DFT results

Crystal, Theory, Remark, Enthalpy change from reactants to products at 298 K [kJ/mol]
gas-phase silyl group transfer between SnCl₂ and SiH₂Cl₂ producing Sn(SiHCl₂)Cl and HCl, PBE0-D3(BJ)//ωB97X-D3(BJ), not checked against measurements, 119.7